{"compound": "As₂₃Te₂S₂₄Br₂₃(101̄) surface", "space_group": "P1, #1", "method": "r2SCAN+rVV10", "remark": "may be polar", "γ_surf [J/m²]": 0.26}